Calculated properties

Compound	Space group	System	Theory	Remark	Result	expt.
Sr$_{2}$Zn$_{3}$SnGe$_{4}$	P$\bar{4}$m2, #115	-	DFT (r2SCAN)	-	lattice constant a 4.599 angstrom; cell length c 10.42 angstrom	-
LaPdSn$_{2}$ (001) surface	Cmcm, #63	4.6 Å thick film	optB88-vdW	doubtful: it includes the strain energy of another functional's geometry	surface formation energy 0.83 J/m2	-
ordered Cd$_{0.875}$Hg$_{0.125}$Se$_{0.875}$Te$_{0.125}$	P3m1, #156	-	r2SCAN+rVV10	-	formation energy per atom -0.62 eV per atom	-
SrPt$_{2}$Zn$_{3}$	P6/mmm, #191	La incorporated on the Sr sublattice, 1-in-6 replacement	TM	doubtful: it includes the strain energy of another functional's geometry	substitution energy -0.73 eV	-
ordered Zn$_{0.6}$Hg$_{0.4}$Se$_{0.4}$Te$_{0.6}$	Imm2, #44	-	MACE-MPA-0 (machine-learned potential)	-	Hill shear modulus 17.35 GPa; VRH-averaged elastic modulus E 45.74 GPa; ω$_{max}$(Γ) of the simulation cell 186.7 1/cm; mixing enthalpy with respect to Imm2 Zn$_{5}$Se$_{2}$Te$_{3}$ and Imm2 Hg$_{5}$Se$_{2}$Te$_{3}$ 13.04 meV/atom; isotropic Poisson ratio (VRH) 0.318; longitudinal sound velocity v$_{l}$ (polycrystalline) 3.205 km/s	-
CaLa3Ti4O12	Pm	neutral O vacancy (site 6 of 8), 40-atom cell	DFT (PBEsol)	-	DOS near E$_{F}$ (about ±0.4 eV) 0.397 states/eV per atom	-
La$_{2}$Y$_{2}$BiSb	Imma, #74	-	HISS	-	calculated energy band gap 0.00 eV	-
BaAg$_{2}$InSe$_{4}$	I$\bar{4}$2m, #121	-	hybrid DFT (HSE06)	-	calculated energy band gap 0.00 eV	-
Sc6Se2S3	C2/m	(010) surface, 5.5 Å film	hybrid DFT (HSE06)	-	vacuum work function 3.33 eV	-
MgAg$_{2}$SnTe$_{4}$	I$\bar{4}$2m, #121	-	hybrid DFT (HSE06)	-	formation energy per atom -0.43 eV per atom	-
CdZnSn2As4	I-4	neutral Zn vacancy, 40-atom cell	DFT (r2SCAN)	-	mean outward displacement of first-shell atoms from the defect site -0.225 angstrom; maximum atomic displacement in the host lattice 0.236 angstrom	-
Co$_{2}$FeSi	P4/mmm, #123	Ni incorporated on the Fe sublattice, 1-in-8 replacement	PBEsol+DMFT	-	largest persistent d-electron local moment in the paramagnet 2.391 Bohr magnetons; largest instantaneous d-shell moment m$_{inst}$ 2.632 Bohr magnetons	-
reidite (ZrSiO4)	I41/a	Cu substituting for Zr, 1 in 8	DFT (r2SCAN)	doubtful: the cells may differ in a second way, such as a distortion that only some of them made, so their differences needn't come from the stated change	average distance from the dopant site to its 8 nearest neighbors 2.259 angstrom	-
Ba4Sr2O5N	P1	middle pair	hybrid DFT (HSE06)	doubtful	calculated largest energy gap near the Fermi level 1.681 eV	-
Mn2ZrGe2	I4/mmm	(100) surface, 7.5 Å film	r2SCAN+rVV10	doubtful: it includes the strain energy of another functional's geometry	surface formation energy 1.99 J/m2	-
Cu$_{2}$GeS$_{3}$	Imm2, #44	-	MS-PBEl	-	DOS near E$_{F}$ (about ±0.4 eV) 0.111 states/eV per atom	-
Rh7Ni2	P-31m	Pt substituting for Ni, 1 in 6	DFT (PBEsol)	-	DOS near E$_{F}$ (about ±0.4 eV) 1.562 states/eV per atom; spin polarisation in the vicinity of the Fermi level -0.89 %; maximum site-projected spin moment 0.386 Bohr magnetons	-
Ga$_{5}$AlN$_{5}$P	Cm, #8	neutral N vacancy (site 3 of 5), supercell of 36 atoms	DFT (PBEsol)	-	DOS near E$_{F}$ (about ±0.4 eV) 0.091 states/eV per atom	-
VFe2Pt2	C2/m	-	DFT (PBEsol)	doubtful	bulk modulus K 218 GPa	-
In$_{2}$CdGa$_{5}$Se$_{6}$S$_{2}$	Cm, #8	pair in the far arrangement	r2SCAN+D3(BJ)	-	shortest Cd···Cd pair distance d$_{min}$ 4.544 angstrom	-
K2TcCl6	-	(111) film, about 11 Å thick, with Cs for the outermost K	DFT (r2SCAN)	-	vacuum work function 4.84 eV	-
YAlO$_{3}$	Pnma, #62	Se incorporated on the Al sublattice, 1-in-8 replacement	hybrid DFT (HSE06)	-	calculated largest energy gap near the Fermi level 2.037 eV; calculated occupied-unoccupied gap 2.037 eV; cell spin magnetic moment 1 Bohr magnetons; maximum site-projected spin moment 0.348 Bohr magnetons	-
GeS	-	neutral Ge vacancy in a sheet, 32-atom cell	DFT (PBEsol)	doubtful	electron affinity 6.13 eV	-
Ni$_{2}$Mo$_{3}$O$_{8}$	P6$_{3}$mc, #186	Li incorporated on the Ni sublattice (6-fold site), 1-in-4 replacement	PBEsol+DMFT	-	largest persistent d-electron local moment in the paramagnet 1.864 Bohr magnetons; largest instantaneous d-shell moment m$_{inst}$ 1.929 Bohr magnetons	-
La$_{2}$Pt$_{2}$In	P4/mbm, #127	-	vdW-DF-cx	doubtful: it includes the strain energy of another functional's geometry	formation energy per atom -1.03 eV per atom	-
TaRh (001) surface	P4/nmm, #129	11.9 Å thick film	DFT (PBEsol)	-	surface formation energy 3.14 J/m2	-
NbPt$_{6}$Ni$_{2}$	-	thin film exposing the (100) face, with a thickness of about 11 Å, orientation given in the ordered crystal's own axes	MS-B86bl	-	DOS near E$_{F}$ (about ±0.2 eV) 0.871 states/eV per atom	-
KAuO$_{2}$ (100) surface	Cmcm, #63	10.8 Å thick film	DFT (PBEsol)	-	ionization energy 3.86 eV	-
La2CuSi	R3m	neutral Si interstitial, 32-atom cell, from the pure elements	DFT (PBEsol)	-	energy of formation -0.05 eV	-
W4CoCuAl10	P4/mmm	-	MS-PBEl	-	DOS near E$_{F}$ (about ±0.4 eV) 0.264 states/eV per atom; spin polarisation in the vicinity of the Fermi level -33.12 %; maximum site-projected spin moment 1.597 Bohr magnetons	-
bridgmanite (MgSiO$_{3}$)	-	Fe incorporated on the Mg sublattice, 1-in-8 replacement	hybrid DFT (HSE06)	-	calculated largest energy gap near the Fermi level 4.139 eV; calculated occupied-unoccupied gap 4.139 eV; cell spin magnetic moment 4 Bohr magnetons; maximum site-projected spin moment 3.564 Bohr magnetons	undoped MgSiO3 (enstatite, Pbca): band gap 8.8 eV (300 K, normal-incidence specular reflectance)
triclinic SiSbTe2S	P1	-	rev-vdW-DF2	-	mean S NN distance 2.156 angstrom	-